- a-InZnO (In:Zn = 2:1), O atom (neighbours Zn at 1.99 Å (which has 4 O), In at 2.09 Å (6 O), In at 2.11 Å (4 O), In at 2.22 Å (6 O); 3.51 Å from the defect) at an O vacancy (charge 0; the missing O was bonded to 3 In; nearest metals In at 1.7 Å, In at 2.1 Å, In at 3.4 Å, In at 3.6 Å and In at 3.8 Å), 1 eV broadening, energy scale calibrated to ZnO's measured peak: r2SCAN with half a core hole (remark: such values missed their lab check; a learned potential made the glass; it may ionize in a larger cell) oxygen K-edge XAS onset (0.25 Mb cross-section threshold) 532.12 eV, E_centroid (O K-edge XAS, 528–548 eV) 538.83 eV, location of the 1st of 2 maxima in the O K-edge absorption cross-section 535.5 eV, O K-edge NEXAFS peak energy (2nd peak out of 2) 539.3 eV
- a-InGaZnO4 (low density, 4.75 g/cc), O atom (neighbours Zn at 2.04 Å (which has 4 O), In at 2.11 Å (5 O), In at 2.15 Å (6 O), In at 2.20 Å (5 O)), defect-free, quenched sample 5, 1 eV broadening, energy scale calibrated to ZnO's measured peak: r2SCAN with half a core hole (remark: such values missed their lab check; a learned potential made the glass) oxygen K-edge XAS onset (0.25 Mb cross-section threshold) 531.54 eV, E_centroid (O K-edge XAS, 528–548 eV) 538.69 eV, location of the 1st of 3 maxima in the O K-edge absorption cross-section 534.2 eV, O K-edge NEXAFS peak energy (2nd peak out of 3) 536.6 eV, O K-edge XANES peak position (peak 3 of 3) 539.7 eV
- In-Ga-Zn oxide (amorphous, 1:3:2 metal atomic ratio), O atom (neighbours Ga at 1.93 Å (which has 3 O), Ga at 1.97 Å (4 O), Zn at 2.10 Å (5 O), In at 2.27 Å (5 O); 2.87 Å from the defect) at an O vacancy (charge 0; the missing O was bonded to 2 Ga and 1 Zn; nearest metals Ga at 1.5 Å, Ga at 1.5 Å, Zn at 2.0 Å, Ga at 2.9 Å and Zn at 3.5 Å), 1 eV broadening, energy scale calibrated to ZnO's measured peak: r2SCAN with a full core hole (remark: such values missed their lab check; a learned potential made the glass) oxygen K-edge XAS onset (0.25 Mb cross-section threshold) 532.12 eV, E_centroid (O K-edge XAS, 528–548 eV) 538.33 eV, location of the 1st of 3 maxima in the O K-edge absorption cross-section 534.9 eV, O K-edge NEXAFS peak energy (2nd peak out of 3) 536.6 eV, O K-edge XANES peak position (peak 3 of 3) 538.7 eV
- In-Ga-Zn oxide (amorphous, 10:1:1 metal atomic ratio), O atom (neighbours Zn at 1.86 Å (which has 4 O), In at 2.08 Å (6 O), In at 2.14 Å (4 O); 2.7 Å from the defect) at an O vacancy (charge 0; the missing O was bonded to 2 In, 1 Ga and 1 Zn; nearest metals In at 1.4 Å, Ga at 1.7 Å, In at 2.5 Å, Zn at 2.6 Å and In at 3.5 Å), 1 eV broadening, energy scale calibrated to ZnO's measured peak: r2SCAN with half a core hole (remark: such values missed their lab check; a learned potential made the glass) oxygen K-edge XAS onset (0.25 Mb cross-section threshold) 531.21 eV, E_centroid (O K-edge XAS, 528–548 eV) 538.49 eV, location of the 1st of 3 maxima in the O K-edge absorption cross-section 533.1 eV, O K-edge NEXAFS peak energy (2nd peak out of 3) 535.2 eV, O K-edge XANES peak position (peak 3 of 3) 539.2 eV
- In-Ga-Zn oxide (amorphous, 1:4:1 metal atomic ratio), O atom (of a hydroxyl; neighbours Ga at 1.87 Å (which has 4 O), Ga at 2.15 Å (5 O), In at 2.34 Å (6 O); H at 0.995 Å; 1.0 Å from the defect) at interstitial H (charge +1; as a hydroxyl; nearest metals Ga at 2.2 Å, Zn at 2.4 Å, Ga at 2.7 Å, In at 2.8 Å and In at 2.9 Å), 1 eV broadening, energy scale calibrated to ZnO's measured peak: r2SCAN with a full core hole (remark: such values missed their lab check; a learned potential made the glass) oxygen K-edge XAS onset (0.25 Mb cross-section threshold) 534.13 eV, E_centroid (O K-edge XAS, 528–548 eV) 539.73 eV, location of the 1st of 4 maxima in the O K-edge absorption cross-section 536.3 eV, O K-edge NEXAFS peak energy (2nd peak out of 4) 538.9 eV, O K-edge XANES peak position (peak 3 of 4) 541.1 eV, photon energy of the 4th of 4 absorption maxima at the oxygen K edge 544.7 eV
- a-GaZnO (Ga:Zn = 1:1), O atom (neighbours Ga at 1.93 Å (which has 5 O), Zn at 2.00 Å (5 O), Zn at 2.01 Å (4 O), Zn at 2.06 Å (4 O)), defect-free, quenched sample 2, 1 eV broadening, energy scale calibrated to ZnO's measured peak: r2SCAN with a full core hole (remark: such values missed their lab check; a learned potential made the glass) oxygen K-edge XAS onset (0.25 Mb cross-section threshold) 532.42 eV, E_centroid (O K-edge XAS, 528–548 eV) 538.90 eV, location of the 1st of 3 maxima in the O K-edge absorption cross-section 534.5 eV, O K-edge NEXAFS peak energy (2nd peak out of 3) 537.0 eV, O K-edge XANES peak position (peak 3 of 3) 543.7 eV
- a-InGaO (In:Ga = 1:2), O atom (neighbours Ga at 1.82 Å (which has 4 O), Ga at 1.96 Å (3 O), In at 2.10 Å (5 O); 2.35 Å from the defect) at an O vacancy (charge 0; the missing O was bonded to 1 In and 2 Ga; nearest metals Ga at 1.5 Å, In at 1.9 Å, Ga at 2.4 Å, In at 3.2 Å and Ga at 3.6 Å), 1 eV broadening, energy scale calibrated to ZnO's measured peak: r2SCAN with a full core hole (remark: such values missed their lab check; a learned potential made the glass) oxygen K-edge XAS onset (0.25 Mb cross-section threshold) 531.83 eV, E_centroid (O K-edge XAS, 528–548 eV) 538.51 eV, location of the 1st of 2 maxima in the O K-edge absorption cross-section 533.6 eV, O K-edge NEXAFS peak energy (2nd peak out of 2) 537.5 eV
- In-Ga-Zn oxide (amorphous, 2:3:1 metal atomic ratio), O atom (neighbours In at 2.08 Å (which has 6 O), In at 2.09 Å (6 O), In at 2.14 Å (6 O)), defect-free, quenched sample 7, 1 eV broadening, energy scale calibrated to ZnO's measured peak: LAK with a full core hole on r2SCAN geometries (remark: such values missed their lab check; a learned potential made the glass) oxygen K-edge XAS onset (0.25 Mb cross-section threshold) 531.59 eV, E_centroid (O K-edge XAS, 528–548 eV) 538.44 eV, location of the 1st of 2 maxima in the O K-edge absorption cross-section 533.3 eV, O K-edge NEXAFS peak energy (2nd peak out of 2) 538.5 eV
- In-Ga-Zn oxide (amorphous, 3:1:1 metal atomic ratio), O atom (neighbours Ga at 1.85 Å (which has 4 O), Ga at 1.88 Å (5 O), Ga at 1.99 Å (5 O)), defect-free, quenched sample 7, 1 eV broadening, energy scale calibrated to ZnO's measured peak: LAK with a full core hole on r2SCAN geometries (remark: such values missed their lab check; a learned potential made the glass) oxygen K-edge XAS onset (0.25 Mb cross-section threshold) 532.35 eV, E_centroid (O K-edge XAS, 528–548 eV) 538.99 eV, location of the 1st of 3 maxima in the O K-edge absorption cross-section 534.9 eV, O K-edge NEXAFS peak energy (2nd peak out of 3) 541.3 eV, O K-edge XANES peak position (peak 3 of 3) 546.2 eV
- In-Ga-Zn oxide (amorphous, 1:2:1 metal atomic ratio), O atom (neighbours Ga at 1.84 Å (which has 4 O), Zn at 2.01 Å (4 O), In at 2.11 Å (6 O), In at 2.59 Å (7 O)), defect-free, quenched sample 7, 1 eV broadening, energy scale calibrated to ZnO's measured peak: LAK with a full core hole on r2SCAN geometries (remark: such values missed their lab check; a learned potential made the glass) oxygen K-edge XAS onset (0.25 Mb cross-section threshold) 532.34 eV, E_centroid (O K-edge XAS, 528–548 eV) 538.46 eV, location of the 1st of 2 maxima in the O K-edge absorption cross-section 534.1 eV, O K-edge NEXAFS peak energy (2nd peak out of 2) 537.7 eV
- a-InGaO (In:Ga = 1:5), O atom (neighbours Ga at 1.84 Å (which has 4 O), In at 2.13 Å (5 O), In at 2.18 Å (6 O); 2.51 Å from the defect) at an O vacancy (charge 0; the missing O was bonded to 1 In and 2 Ga; nearest metals Ga at 1.5 Å, Ga at 1.7 Å, In at 2.2 Å, Ga at 3.5 Å and Ga at 3.6 Å), 1 eV broadening, energy scale calibrated to ZnO's measured peak: r2SCAN with a full core hole (remark: such values missed their lab check; a learned potential made the glass) oxygen K-edge XAS onset (0.25 Mb cross-section threshold) 531.85 eV, E_centroid (O K-edge XAS, 528–548 eV) 538.15 eV, location of the 1st of 3 maxima in the O K-edge absorption cross-section 533.6 eV, O K-edge NEXAFS peak energy (2nd peak out of 3) 535.9 eV, O K-edge XANES peak position (peak 3 of 3) 539.5 eV
- a-GaZnO (Ga:Zn = 2:1), O atom (neighbours Ga at 1.77 Å (which has 4 O), Ga at 1.85 Å (3 O), Zn at 2.20 Å (5 O); 3.14 Å from the defect) at an O vacancy (charge 0; the missing O was bonded to 2 Ga and 2 Zn; nearest metals Ga at 1.6 Å, Ga at 1.8 Å, Zn at 2.5 Å, Zn at 2.6 Å and Zn at 2.8 Å), 1 eV broadening, energy scale calibrated to ZnO's measured peak: r2SCAN with half a core hole (remark: such values missed their lab check; a learned potential made the glass) oxygen K-edge XAS onset (0.25 Mb cross-section threshold) 531.84 eV, E_centroid (O K-edge XAS, 528–548 eV) 539.25 eV, location of the 1st of 3 maxima in the O K-edge absorption cross-section 533.7 eV, O K-edge NEXAFS peak energy (2nd peak out of 3) 535.8 eV, O K-edge XANES peak position (peak 3 of 3) 539.1 eV